Calculated properties

formula & space group & system & theory & remark & result \\
\hline
dititanium nitride & P4_2/mnm & La-for-Ti substitution (LaTi), rich limits set by the pure elements or spontaneous vacancies, ignoring other compounds & r2SCAN & not checked against measurements & solution energy of La under Ti-rich conditions, relative to bulk La 4.42 eV; solution energy of La under N-rich conditions, relative to bulk La 2.22 eV \\
vanadium nitride & P-6m2 & In-for-vanadium substitution (In_V) & RPBE on r2SCAN geometries & not checked against measurements; a structure wasn't relaxed in its final electronic state & In impurity formation energy, referenced to bulk In and bulk V 6.62 eV \\
trimolybdenum silicide & Pm-3n & interstitial Pd (Pd_i) & PBEsol on r2SCAN geometries & not checked against measurements & dissolution energy of Pd, referenced to bulk Pd 5.89 eV \\
Al1 Ir1 & Pm-3m & Nb-for-Al substitution (NbAl) & RPBE on r2SCAN geometries & not checked against measurements; may not be converged with the cell's size & Nb impurity formation energy, referenced to bulk Nb and bulk Al 2.00 eV \\
ruthenium monosilicide & Pm-3m & Mn-for-Ru substitution (MnRu) & r2SCAN & not checked against measurements & Mn impurity formation energy, referenced to bulk Mn and bulk Ru 0.73 eV \\
Mg atom inserted into amorphous Zn2SiO4 & - & charge 0, mean over cells' lowest sites & HSE06 on r2SCAN geometries & not checked against measurements; a learned potential made the glass; charge or spin leaves the guest in some cells & formation energy with μ_Mg set to the energy of an isolated Mg atom -3.42 eV \\
NiSi & Pnma & Hf on Si's site & PBEsol on r2SCAN geometries & not checked against measurements & Hf impurity formation energy, referenced to bulk Hf and bulk Si 0.96 eV \\
Ta2AlC & P63/mmc & Pd on C's site & r2SCAN & not checked against measurements & dissolution energy of Pd with bulk Pd and diamond as reference states 7.32 eV \\
titanium monosilicide & Pnma & interstitial Pd (Pd_i) & PBEsol on r2SCAN geometries & not checked against measurements & dissolution energy of Pd, referenced to bulk Pd 3.05 eV \\
Co atom inserted into amorphous In2O3 & - & charge -1, Fermi level at mid-gap, mean over cells' lowest sites & DD-PBE0 on r2SCAN geometries & not checked against measurements; a learned potential made the glass; charge or spin leaves the guest in some cells; an electronic state is unsure & formation energy with μ_Co set to the energy of an isolated Co atom -2.48 eV \\
intermetallic NiAl & Pm$\bar{3}$m & Bi substituting for Al & RPBE on r2SCAN geometries & not checked against measurements & Bi impurity formation energy, referenced to bulk Bi and bulk Al 3.42 eV \\
MoC & P-6m2 & interstitial Rh & r2SCAN & not checked against measurements; it pushes an atom of C off its site & dissolution energy of Rh, referenced to bulk Rh 8.95 eV \\
dinickel silicide & Pnma & Na-for-Si substitution (NaSi), rich limits set by the pure elements or spontaneous vacancies, ignoring other compounds & optB86b-vdW on r2SCAN geometries & not checked against measurements & solution energy of Na under Ni-rich conditions, relative to bulk Na 1.28 eV; solution energy of Na under Si-rich conditions, relative to bulk Na 2.89 eV \\
Zn atom inserted into amorphous Ni60Nb40 & - & relaxed from the largest voids, mean over sites & r2SCAN & not checked against measurements; a learned potential made the glass & dissolution energy relative to bulk Zn 0.42 eV; saddle-point energy of the lowest-barrier hop relative to bulk Zn 1.65 eV \\
zirconium carbide & Fm-3m & K-for-Zr substitution (KZr), rich limits set by the pure elements or spontaneous vacancies, ignoring other compounds & optB86b-vdW on r2SCAN geometries & not checked against measurements & solution energy of K under Zr-rich conditions, relative to bulk K 8.51 eV; solution energy of K under C-rich conditions, relative to bulk K 7.32 eV \\
TaN & P-62m & B trapped at a vacancy of N, B next to 5 Ta, including the vacancy's formation, B taken from B2H6 with release of H2, removed N referred to the pure element & PBEsol on rescaled r2SCAN geometries & not checked against measurements & solution energy without ZPE correction 2.50 eV; impurity solution energy after r2SCAN zero-point correction 2.21 eV \\
Rh atom inserted into amorphous ZrSiO4 & - & charge +3, Fermi level at mid-gap, mean over cells' lowest sites & HSE06 on r2SCAN geometries & not checked against measurements; a learned potential made the glass & formation energy with μ_Rh set to the energy of an isolated Rh atom -2.02 eV \\
interstitial Sb in PSG, P/Si = 0.125 & - & charge +3, Fermi level at mid-gap, mean over cells' lowest sites & PBEsol on r2SCAN geometries & not checked against measurements; the glass is a bond-switching model & dissolution energy relative to bulk Sb 5.85 eV; formation energy with μ_Sb set to the energy of an isolated Sb atom 2.75 eV \\
palladium & Fm-3m & He at a vacancy trap site, He next to 12 Pd, including the vacancy's formation, He taken from He gas & r2SCAN+rVV10 on rescaled r2SCAN geometries & not checked against measurements; run without spin, though r2SCAN would give the crystal moments & solution energy without ZPE correction 2.40 eV; impurity solution energy after r2SCAN zero-point correction 2.46 eV \\
an extra Ag atom in amorphous SiO2 of ordinary density, built by bond switching & - & charge -1, Fermi level at mid-gap, mean over cells' lowest sites & r2SCAN+rVV10 on r2SCAN geometries & not checked against measurements; the glass is a bond-switching model & dissolution energy relative to bulk Ag 4.10 eV; formation energy with μ_Ag set to the energy of an isolated Ag atom 0.93 eV \\
trinickel silicide & Pm-3m & interstitial Mg (Mg_i) & PBEsol on r2SCAN geometries & not checked against measurements; it pushes an atom of Ni off its site & dissolution energy of Mg, referenced to bulk Mg 4.15 eV \\
N2 Ta1 Ti1 & I4_1/amd & Pt-for-Ta substitution (PtTa), an ordered alloy & PBEsol on r2SCAN geometries & not checked against measurements & Pt impurity formation energy, referenced to bulk Pt and bulk Ta 5.08 eV \\
Ru2Al3 & I4/mmm & Be on Al's site, the lowest of the inequivalent sites, rich limits set by the pure elements or spontaneous vacancies, ignoring other compounds & RPBE on r2SCAN geometries & not checked against measurements & solution energy of Be under Ru-rich conditions, relative to bulk Be -0.31 eV; solution energy of Be under Al-rich conditions, relative to bulk Be 0.81 eV \\
rhodium silicide & Pnma & Fe-for-Si substitution (FeSi) & RPBE on r2SCAN geometries & not checked against measurements & Fe impurity formation energy, referenced to bulk Fe and bulk Si 2.57 eV \\
N3 Nb4 & I4/mmm & Ge-for-N substitution (GeN), the lowest of the inequivalent sites, rich limits set by the pure elements or spontaneous vacancies, ignoring other compounds & PBEsol on r2SCAN geometries & not checked against measurements & solution energy of Ge under Nb-rich conditions, relative to bulk Ge 3.30 eV; solution energy of Ge under N-rich conditions, relative to bulk Ge 6.02 eV \\
NbN & P-6m2 & Ca on Nb's site, rich limits set by the pure elements or spontaneous vacancies, ignoring other compounds & optB86b-vdW on r2SCAN geometries & not checked against measurements; a structure wasn't relaxed in its final electronic state & solution energy of Ca under Nb-rich conditions, relative to bulk Ca 2.35 eV; solution energy of Ca under N-rich conditions, relative to bulk Ca -0.32 eV \\
interstitial Mo in a bond-switching model of normal-density amorphous SiO2 & - & charge 0, mean over cells' lowest sites & PBEsol on r2SCAN geometries & not checked against measurements; the glass is a bond-switching model & dissolution energy relative to bulk Mo 5.59 eV; formation energy with μ_Mo set to the energy of an isolated Mo atom -1.52 eV \\
tungsten & Pm-3n & P at a vacancy trap site, the lowest of the inequivalent W sites, P next to 10 W, including the vacancy's formation, P taken from P2 gas & r2SCAN & not checked against measurements & solution energy without ZPE correction 0.08 eV; ZPE-corrected solution energy 0.10 eV \\
platinum dialuminide & Fm-3m & Sc-for-Pt substitution (ScPt), rich limits set by the pure elements or spontaneous vacancies, ignoring other compounds & PBEsol on r2SCAN geometries & not checked against measurements & solution energy of Sc under Pt-rich conditions, relative to bulk Sc 4.00 eV; solution energy of Sc under Al-rich conditions, relative to bulk Sc 1.40 eV \\
titanium disilicide & Fddd & Y-for-Ti substitution (YTi) & RPBE on r2SCAN geometries & not checked against measurements & Y impurity formation energy, referenced to bulk Y and bulk Ti 2.03 eV \\
Nb2N & P-31m & Li on Nb's site & PBEsol on r2SCAN geometries & not checked against measurements & Li impurity formation energy, referenced to bulk Li and bulk Nb 1.32 eV \\
Al3 Ni2 & P-3m1 & N bound to the Ni vacancy, N next to 4 Al, including the vacancy's formation, N taken from NH3 with release of H2, removed Ni referred to the pure element & RPBE on rescaled r2SCAN geometries & not checked against measurements & solution energy without ZPE correction 2.70 eV; impurity solution energy after r2SCAN zero-point correction 2.28 eV \\